CH3OH* dissociating to CH3* + OH* on Mo(110) carrying 2.3 preadsorbed (EtCp) per square nanometre, cell cross-section 1.75 nm^2 by optB88-vdW//rev-vdW-DF2 (remark: the same calculation in rev-vdW-DF2 missed its lab check on clean surfaces' barriers; it binds differently on the clean surface; the clean surface's cell may differ in width) => ΔΔE_TS (covered − clean, each vs. gas phase) 0.32 eV
the reaction Ru(hfac)2(CO)2* + O* → Ru(hfac)2(CO)* + CO2* on Ru(0001) precovered with 5.0 O per nm², 1.59 nm² cell, hfac: hexafluoroacetylacetonate by RPBE//rev-vdW-DF2 (remark: the barrier may be too high, as the path starts above the reactants' lowest state; a lower path, on which other bonds change too, may exist; the clean surface's cell may differ in width) => ΔΔE_TS (covered − clean, each vs. gas phase) 1.87 eV
reaction Rh(acac)(CO)2* → Rh(CH3C(O)CHC(CH2)O)(CO)2* + H* on Rh(111) precovered with 15.9 Zn per nm², 1.57 nm² cell, acac: acetylacetonate by rev-vdW-DF2 (remark: this method missed its lab check on clean surfaces' barriers; it binds differently on the clean surface) => ΔΔE_TS (covered − clean, each vs. gas phase) 3.44 eV
the reaction Ir(acac)3* → Ir(acac)2* + acac* on Ir(111) precovered with 7.4 Si per nm², 1.61 nm² cell, acac: acetylacetonate by RPBE//rev-vdW-DF2 (remark: the clean surface was searched harder than the layer; DFT didn't follow the whole path; the clean surface's value is doubtful) => ΔΔE_TS (covered − clean, each vs. gas phase) -1.67 eV